{"compound": "MeOH adsorbed on Si(110), with one H on each top Si atom", "system": "undissociated, 0.80 molecules/nm²", "method": "r2SCAN+rVV10", "smallest interatomic distance between non-bonded adsorbate O and surface Si atoms [angstrom]": 3.26, "largest change in d(C–H) from the free to the adsorbed molecule [angstrom]": 0.007, "largest change in d(O–H) from the free to the adsorbed molecule [angstrom]": 0.002, "largest change in d(C–O) from the free to the adsorbed molecule [angstrom]": 0.001}
{"compound": "surface reaction CCHCHCC_ads → CCHCHC_ads + C_ads over Ru(10-11)", "method": "harmonic transition-state theory on r2SCAN+rVV10//rev-vdW-DF2", "remark": "the same calculation in rev-vdW-DF2 missed its lab check on barriers", "log10(k_1/s⁻¹), forward step, T = 200 °C": 5.7, "log10(k_1/s⁻¹), forward step, T = 300 °C": 7.0, "log10(k_1/s⁻¹), forward step, T = 400 °C": 7.9, "300 °C reverse rate constant per site at unit coverages, log10(k/s⁻¹)": -5.0}
{"compound": "gas-phase DEA reaction Ni(O)H + e⁻ → NiO⁻ + H", "method": "CCSD(T)//ωB97X-D3(BJ)", "remark": "not checked against measurements; a ground state's spin is unsure", "thermodynamic threshold energy at 0 K [eV]": 0.37}
{"compound": "InGaZnO4 with an amorphous structure", "system": "Zn atom (bonded to 5 O at 1.90 to 2.43 Å), quenched structure 3, no defects", "method": "r2SCAN with semicore states", "remark": "such values missed their lab check; a learned potential made the glass; the sign means little, as η is near 1", "QCC C_Q for Zn-67 [MHz]": 42.6}
{"compound": "gaseous WO2Me2", "system": "name: dimethyldioxotungsten", "method": "ωB97M-V//ωB97X-D3(BJ)", "O 2p character of the orbital vacated on vertical ionization [%]": 98, "r_rms of the orbital vacated on vertical ionisation [angstrom]": 1.6}
{"compound": "amorphous AlF3", "system": "reaction AlCl2* + F* → Al vacancy + AlFCl2(g) at a top Al atom (originally bonded to 5 F), 1.39 nm² cell", "method": "r2SCAN+rVV10", "remark": "not checked against measurements; one site of one small amorphous model", "desorption energy of the volatile etch product [eV]": 4.01}
{"compound": "OH-terminated amorphous SiO2 (4.1 OH nm⁻²)", "system": "reaction OH* + FC6H4NH2 → C6H5FN* + H2O, 1.45 nm² periodic slab model", "method": "HSE06-D3(BJ)//r2SCAN+rVV10", "remark": "not checked against measurements; one patch of a glass that a learned potential made; the slab has a lower form", "reaction energy to the adsorbed products, relative to the separated reactants [eV]": -0.53, "overall energy change of reaction from isolated reactants to isolated products [eV]": -0.03, "desorption energy of the gaseous by-product [eV]": 0.49}
{"compound": "Ta adatom on free-standing 1L 1H-WS2 with one top-face S atom exchanged for O", "method": "rev-vdW-DF2 on r2SCAN+rVV10 geometries", "remark": "the same calculation in r2SCAN+rVV10 missed its lab check; a lower state that displaces an atom of the sheet isn't counted", "E_b at the lowest-energy site, relative to the free atom (positive = bound) [eV]": 3.66, "energy at the global minimum site vs. adatom on the pristine sheet [eV]": -1.42}
{"compound": "amorphous indium gallium oxide with an atomic In:Ga ratio of 1:5", "system": "O atom (neighbours Ga at 1.81 Å (which has 4 O), Ga at 1.92 Å (3 O), In at 2.12 Å (5 O); 2.17 Å from the defect) at an O vacancy (charge 0; the missing O was bonded to 4 Ga; nearest metals Ga at 1.3 Å, Ga at 1.6 Å, Ga at 2.3 Å, Ga at 2.3 Å and Ga at 3.4 Å)", "method": "LAK on r2SCAN geometries", "remark": "such values missed their lab check; a learned potential made the glass", "¹⁷O C_Q [MHz]": 5.16, "η_Q": 0.13}
{"compound": "first intermediate in the aqueous cleavage of the Si-O bond of SiF3-OSi(OH)3 (a cluster model of SiO2) by NH2OH (by its O)", "system": "3 further explicit waters, etchant at 1 mol/L, associative path; at this point: adduct", "method": "ωB97M-V/SMD//B3LYP-D4", "Wiberg bond index (WBI) for the Si-O bond to the departing group": 0.69, "partial charge on the central Si from IAO population analysis [e]": 2.01, "charge of the departing O atom in the intrinsic atomic orbital basis [e]": -1.02}
{"compound": "gas-phase dissociative ionization e⁻ + Ga(CH2Ph)Cl2 → GaCl2⁺ + CH2Ph + 2 e⁻", "method": "r2SCAN-D4//ωB97X-D3(BJ)", "remark": "not checked against measurements", "thermodynamic threshold energy at 0 K [eV]": 10.67}
{"compound": "protolytic elimination of HF from IrF6 + HCl to form IrClF5 in the gas phase", "method": "PW6B95-D3(BJ)//ωB97X-D3(BJ)", "remark": "the same calculation in ωB97M-V missed its lab check on activation energies; one step's saddle wasn't found in DFT; strong spin-orbit coupling is left out", "transition-state enthalpy at 298 K (relative to the separated reactants, quartet path, step 2 of 2) [kJ/mol]": 113.8}
{"compound": "lanthanum replacing hafnium paired with a vacancy of oxygen at the 180-degree domain wall on (010) in polar orthorhombic (Pca21) HfO2", "system": "no sign change of the tetragonal X_2⁻ mode, polar layers in register, net charge +1, defect at fractional positions (0, 0, 0) and (-0.25, -0.25, -0.25) of the nonpolar parent, O site with CN = 3, wall area 53 Å² per defect, wall migration by the shift-inside path (O stays in its cation tetrahedron)", "method": "r2SCAN+rVV10", "remark": "not checked against measurements", "pristine-wall migration barrier for the same area of wall [eV]": 0.264}
{"compound": "CH2CH(CH2)O/Mo(111)", "method": "rev-vdW-DF2", "remark": "this method missed its lab check", "formation energy E_f with respect to gaseous CH4, H2O and H2 [eV]": 1.51}
{"compound": "cubic hafnium mononitride (HfN)", "space_group": "Fm-3m, no. 225", "system": "interstitial Li diffusion", "method": "optB86b-vdW on r2SCAN geometries", "remark": "not checked against measurements", "migration energy for three-dimensional diffusion [eV]": 1.56, "formation energy of the highest transition state for Li migration, referenced to bulk Li [eV]": 6.10}
{"compound": "gas-phase dissociation GaCl2(Me-amd)⁺ → GaCl(Me-amd)⁺ + Cl", "system": "Me-amd: N,N'-dimethylacetamidinato", "method": "ωB97M-V//ωB97X-D3(BJ)", "remark": "not checked against measurements", "energy change on dissociation at 0 K [eV]": 2.32}